Calculated properties

tetragonal CaRuRhSi2 (I-4m2, no. 119) by r2SCAN meta-GGA → calculated band-gap energy 0.00 eV